Computed values

Calculations on the (101) tetragonal Nb4CrSi3 surface (space group I4/mcm, tetragonal) (slab thickness = 6.6 Å) with PBEsol (remark: doubtful) yield a work function of 4.06 eV.
Calculations on the (10-11) rhombohedral W6Ni7 surface (space group R-3m, rhombohedral) (slab thickness = 4.0 Å) with r2SCAN yield a work function of 4.59 eV.
With rVV10, we obtain for a 2D slab of orthorhombic ordered SnSe1.5Te0.5 (space group Pmn21, orthorhombic) (thickness of 2 layers) (remark: doubtful) a work function of 5.33 eV.
Calculations on the (11-20) hexagonal Zr4InGeN2 surface (space group P-6m2, hexagonal) (slab thickness = 8.1 Å) with HISS yield a work function of 3.22 eV.
With r2SCAN+D3(BJ), we obtain for the (110) tetragonal Au2AgAl surface (space group P4/mmm, tetragonal) (slab thickness = 4.4 Å) a work function of 4.58 eV.
Calculations on the (101) tetragonal Nb5Cr4Fe surface (space group P4/mmm, tetragonal) (slab thickness = 12.0 Å) with HSE06 yield a work function of 3.88 eV.
Calculations on the (110) surface of WCrB2 (space group I41md) (5.3 Å film) with PBEsol yield a work function of 4.94 eV.
With HSE06, we obtain for the (11-20) surface of RhCo3Ni2 (space group P3m1) (5.1 Å film) (remark: doubtful: the run may have ended in a false, metastable or unconverged electronic or spin state) a work function of 4.28 eV.
Calculations on the (11-20) hexagonal ZrFeSb surface (space group P63mc, hexagonal) (slab thickness = 8.6 Å) with PBEsol (remark: doubtful: the cells may be in different spin or electronic states, so their differences needn't come from the stated change) yield a work function of 4.14 eV.
Calculations on the (101) tetragonal Ti4SiBi2 surface (space group I4/mcm, tetragonal) (slab thickness = 8.9 Å) with r2SCAN yield a work function of 3.78 eV.
With HISS, we obtain for a thin (110)-oriented layer of Co2PtAl3 (thickness ≈ 8 Å, indices referred to the ordered cell) (remark: doubtful) a work function of 4.92 eV.
With PBEsol, we obtain for the (101) tetragonal Ca5Zn4Ga surface (space group P4/mmm, tetragonal) (slab thickness = 7.1 Å) a work function of 3.17 eV.
Calculations on the (010) orthorhombic Sc3NiZn2 surface (space group Cmmm, orthorhombic) (slab thickness = 13.7 Å) with HISS yield a work function of 3.97 eV.
With PBEsol, we obtain for the (110) tetragonal MgY2Sc surface (space group P4/mmm, tetragonal) (slab thickness = 9.9 Å) a work function of 3.10 eV.
In experiments on USi2 (phase not stated), the work function is 3 eV (thermionic emission). With LDA, we obtain for the (11-20) β-uranium disilicide surface (slab thickness = 10.0 Å) a work function of 4.01 eV.
With r2SCAN-L, we obtain for the (10-10) hexagonal Ti3Ir2NiGa3 surface (space group P-62m, hexagonal) (slab thickness = 18.4 Å) a work function of 4.26 eV.
With PBEsol, we obtain for the (11-20) rhombohedral SrNiSi2 surface (space group R3m, rhombohedral) (slab thickness = 9.7 Å) a work function of 3.43 eV.
With r2SCAN, we obtain for the (110) surface of CaLaZn (space group I4mm) (5.1 Å film) a work function of 2.98 eV.
Calculations on the (100) tetragonal CaIrCoSi2 surface (space group I-4m2, tetragonal) (slab thickness = 5.9 Å) with optB88-vdW (remark: doubtful) yield a work function of 4.02 eV.
With LDA, we obtain for the (010) monoclinic Ni3CuSn3 surface (space group Cm, monoclinic) (slab thickness = 6.1 Å) a work function of 4.66 eV.
Calculations on a 2D slab of monoclinic Mo2VSe5Te (space group Cm, monoclinic) (thickness of 2 layers) with LDA (remark: doubtful) yield a work function of 5.47 eV.
Calculations on the (11-20) trigonal Mg2Ag3In surface (space group P-3m1, trigonal) (slab thickness = 4.7 Å) with HSE06 yield a work function of 3.97 eV.
Calculations on the (10-10) trigonal ZrTaCSn surface (space group P-3m1, trigonal) (slab thickness = 11.4 Å) with HSE12s yield a work function of 3.64 eV.
With PBEsol, we obtain for the (100) tetragonal NbSiSb surface (space group P4/nmm, tetragonal) (slab thickness = 9.1 Å) a work function of 4.42 eV.